{"formula": "Ge3SbTe6", "sg": "P21/m", "xc": "r2SCAN+rVV10", "density [g/cm³]": 6.22, "energy above competing phases [meV/atom]": 99, "cohesive energy [eV/atom]": 2.96, "states at Fermi level [per eV per atom]": 0.22}
{"formula": "Ba5O(AsO4)3", "sg": "P63/m", "xc": "r2SCAN", "density [g/cm³]": 4.94, "energy above competing phases [meV/atom]": 47, "cohesive energy [eV/atom]": 5.10}
{"formula": "KSr(CO3)F", "sg": "P-6m2", "xc": "r2SCAN", "density [g/cm³]": 3.04, "energy above competing phases [meV/atom]": 8, "cohesive energy [eV/atom]": 5.41}
{"formula": "HfZr5Zn4", "sg": "P4mm", "xc": "r2SCAN", "density [g/cm³]": 7.65, "energy above competing phases [meV/atom]": 13, "cohesive energy [eV/atom]": 4.32, "states at Fermi level [per eV per atom]": 0.57}
{"formula": "Be2Si2As3P", "sg": "C2", "xc": "r2SCAN+rVV10", "density [g/cm³]": 3.76, "energy above competing phases [meV/atom]": 3, "cohesive energy [eV/atom]": 4.10}
{"formula": "LaCuTe2", "sg": "P3m1", "xc": "r2SCAN", "density [g/cm³]": 6.17, "energy above competing phases [meV/atom]": 84, "cohesive energy [eV/atom]": 4.23}
{"formula": "potassium strontium vanadate", "sg": "Pnma", "xc": "r2SCAN+rVV10", "density [g/cm³]": 3.79, "energy above competing phases [meV/atom]": -41, "cohesive energy [eV/atom]": 5.66}
{"formula": "G-phase Nb6Co16Si7", "xc": "r2SCAN", "density [g/cm³]": 8.10, "energy above competing phases [meV/atom]": -6, "cohesive energy [eV/atom]": 5.53, "states at Fermi level [per eV per atom]": 0.63}
{"formula": "SZO", "sg": "Pnma", "xc": "r2SCAN+rVV10", "density [g/cm³]": 5.47, "energy above competing phases [meV/atom]": -40, "cohesive energy [eV/atom]": 6.93, "measured": "density = 5.45 g/cm³"}
{"formula": "ZnBeO2", "sg": "I-42d", "xc": "r2SCAN", "density [g/cm³]": 4.93, "energy above competing phases [meV/atom]": 43, "cohesive energy [eV/atom]": 5.00}
{"formula": "stannite copper magnesium tin selenide", "xc": "r2SCAN", "density [g/cm³]": 5.07, "energy above competing phases [meV/atom]": 20, "cohesive energy [eV/atom]": 3.47, "measured": "density = 5.188 g/cm³ (tetragonal, polycrystal, directly measured)"}
{"formula": "Na25Bi3O18", "sg": "P-3", "xc": "r2SCAN+rVV10", "density [g/cm³]": 3.49, "energy above competing phases [meV/atom]": 153, "cohesive energy [eV/atom]": 3.23}
{"formula": "Sc4Se3S", "sg": "Pm-3m", "xc": "r2SCAN", "density [g/cm³]": 4.73, "energy above competing phases [meV/atom]": 67, "cohesive energy [eV/atom]": 5.19, "states at Fermi level [per eV per atom]": 0.58}
{"formula": "La4RhO7", "sg": "C2/m", "xc": "r2SCAN", "density [g/cm³]": 6.89, "energy above competing phases [meV/atom]": 31, "cohesive energy [eV/atom]": 6.61}
{"formula": "GeTeS", "sg": "P21/c", "xc": "r2SCAN+rVV10", "density [g/cm³]": 4.46, "energy above competing phases [meV/atom]": 11, "cohesive energy [eV/atom]": 3.43, "measured": "GeTeS (α): density = 5.1 g/cm³"}
{"formula": "magnesium boron nitride", "sg": "P63/mmc", "xc": "r2SCAN", "density [g/cm³]": 2.41, "energy above competing phases [meV/atom]": 16, "cohesive energy [eV/atom]": 4.71, "measured": "density = 2.39 g/cm³ (hexagonal, Mg3BN3(I), low-pressure phase)"}